Simulation summary

| crystal | symmetry | system | theory | result |
|---|---|---|---|---|
| TaW3GeSi7 | Cm | +1.5% uniaxial strain along [010] | r2SCAN meta-GGA | energy relative to the unstrained cell 2.594 meV/atom; uniaxial stress, positive in tension 4.112 GPa |
| Cd<sub>2</sub>SSe | I2<sub>1</sub>2<sub>1</sub>2<sub>1</sub> | -2% biaxial strain in the (001) plane | PET-OMat-S (machine-learned potential) | energy relative to the unstrained cell 3.343 meV/atom; mean in-plane stress, positive in tension -0.960 GPa |
| AlInNSb | P3m1 | +2% uniaxial strain along [0001] | PET-OMat-S (machine-learned potential) | energy relative to the unstrained cell 3.098 meV/atom; uniaxial stress, positive in tension 2.144 GPa |
| Ga<sub>5</sub>InAs<sub>6</sub> | P3m1 | -3% uniaxial strain along [0001] | MACE-MPA-0+D3(BJ) (machine-learned potential) | energy relative to the unstrained cell 9.261 meV/atom; uniaxial stress, positive in tension -4.165 GPa |